{"formula": "LuZr₂N₃", "sg": "Immm", "case": "(010) surface plane", "xc": "r2SCAN meta-GGA", "specific surface energy [J/m2]": 1.54}
{"formula": "AlSiCN", "sg": "Pmn21", "case": "(130) surface", "xc": "r2SCAN meta-GGA", "specific surface energy [J/m2]": 2.55}
{"formula": "LaAg₁₀Al₂", "sg": "Fmmm", "case": "(012) surface plane", "xc": "r2SCAN meta-GGA", "specific surface energy [J/m2]": 1.05}
{"formula": "Li2CdGeS4", "sg": "Pmn21", "case": "(110) surface", "xc": "r²SCAN+rVV10", "specific surface energy [J/m2]": 0.45}
{"formula": "Nb₃BeC", "sg": "Cmcm", "case": "(010) surface plane", "xc": "r2SCAN meta-GGA", "specific surface energy [J/m2]": 2.83}
{"formula": "Hf₂ZnN", "sg": "Cmcm", "case": "(021) surface plane", "xc": "r2SCAN meta-GGA", "specific surface energy [J/m2]": 2.16}
{"formula": "Ti₂MoAu", "sg": "P4/mmm", "case": "(110) surface plane", "xc": "r2SCAN meta-GGA", "specific surface energy [J/m2]": 2.04}
{"formula": "Si₂Se", "sg": "Cmcm", "case": "(010) surface plane", "xc": "r2SCAN meta-GGA", "specific surface energy [J/m2]": 0.04}
{"formula": "Ba₂CaGe₂N₂", "sg": "P2₁/m", "case": "(111̄) surface plane", "xc": "r2SCAN meta-GGA", "specific surface energy [J/m2]": 0.66}
{"formula": "Co₂GeAs", "sg": "P2₁/c", "case": "(101̄) surface plane, NSP calculation", "xc": "DFT (PBEsol)", "specific surface energy [J/m2]": 1.85}
{"formula": "Tb₂Ni₂Zn", "sg": "Immm", "case": "(013) surface plane, NSP calculation", "xc": "r2SCAN meta-GGA", "specific surface energy [J/m2]": 1.34}
{"formula": "CaCuAs", "sg": "Pnma", "case": "(201) surface plane", "xc": "r2SCAN meta-GGA", "specific surface energy [J/m2]": 0.81}
{"formula": "Sr₂Au₅Zn₅", "sg": "Cmmm", "case": "(110) surface plane", "xc": "r2SCAN meta-GGA", "specific surface energy [J/m2]": 0.85}
{"formula": "MnAl₄", "sg": "I4/m", "case": "(231) surface plane", "xc": "r2SCAN meta-GGA", "specific surface energy [J/m2]": 1.14}
{"formula": "Cs₃O", "sg": "P6₃/mcm", "case": "(112̄0) surface plane", "xc": "r²SCAN+rVV10", "specific surface energy [J/m2]": 0.10}
{"formula": "β-ZnP₂", "case": "(110) surface plane", "xc": "r²SCAN+rVV10", "specific surface energy [J/m2]": 0.76}